Computed values

Within r2SCAN molecular dynamics, the recoil ejection of HfBr from the surface of rearranged form of bare monoclinic HfO2(001), then modified (O replaced by 2 Br: 2.8 per nm²) (kick along the outward normal to the group HfBr as a whole, which has 3 Hf-O and 1 Hf-Br bonds to the surface and whose Hf lies 2.47 Å below the highest atom, 1.06 nm² cell at 0 K, one trajectory after a recoil of 15.04 eV, the departing fragment being the kicked atoms with any ligands that hung on them, less any that have broken away) (remark: may be off, as the trajectory didn't conserve energy well) is found to have a kinetic energy of the departing fragment along the normal (at 16.01 fs) of 13.37 eV, a kinetic energy of the departing fragment along the normal (at 32.74 fs) of 10.15 eV, a kinetic energy of the departing fragment along the normal (at 53.48 fs) of 6.91 eV, a kinetic energy of the departing fragment along the normal (at 76.13 fs) of 4.66 eV, a kinetic energy of the departing fragment along the normal (at 106.55 fs) of 2.83 eV and a kinetic energy of the departing fragment along the normal (at 145.48 fs) of 2.07 eV.